Computed values

1. Cu₂AsCl (No. 156), at 4.5 GPa: DFT-r2SCAN volume 16.2 Å³/atom
2. Hf₆Co₄Cu₅Au intermetallic (No. 38), -0.8% uniaxial strain along [001]: DFT-PBEsol volume 15.2 Å³/atom
3. ordered GaP₀.₆As₀.₄ (No. 5): DFT-r2SCAN volume 21.2 Å³/atom
4. Sc₃Fe₂Cu₆Ni intermetallic (No. 166): DFT-PBEsol volume 13.7 Å³/atom